Simulation summary

ThB12 (Fm-3m), (001) surface, 7.6 Å film; r2SCAN; theoretical electronic band gap: 0.00 eV
BaNCSCl (No. 11); HSE06@PBE; theoretical electronic band gap: 5.17 eV
LiGaC (No. 216); rev-vdW-DF2; theoretical electronic band gap: 1.26 eV
zinc-blende GaP (F-43m); PBEsol; theoretical electronic band gap: 1.50 eV [experiment: band gap = 2.25 eV (p-type)]
wurtzite CdS (P63mc), (10-10) surface, 14.6 Å film; PBE; theoretical electronic band gap: 1.36 eV [experiment: bulk CdS (greenockite, P63mc): band gap = 2.4 eV]
Mg2Si (dimagnesium silicide), slab model of the (111) surface, about 15 Å thick, with Be for the outermost Mg; LDA; theoretical electronic band gap: 0.24 eV
Bi4PO4Cl (C2/m), (010) surface, 5.8 Å film; PBE; theoretical electronic band gap: 0.00 eV
NbSSe (No. 160), 2D sheet, 1 layer; vdW-DF-cx; theoretical electronic band gap: 0.00 eV